First-principles data

Crystal & System & Method & C-H distance in the transition state (breaking bond) [Å] & Magnitude of the transition state's imaginary frequency (rigid slab) [cm-1] & Net Bader charge on the adsorbate in the transition state [e] & Zero-point correction to the forward barrier [eV] \\
\hline
reaction Ru(PhEt)* → Ru(cyclo[C(CH2CH2)CHCHCHCHCH])* + H* on Ru(10-15) & PhEt: ethylbenzene & rev-vdW-DF2 & 1.49 & 892 & -0.35 & -0.13 \\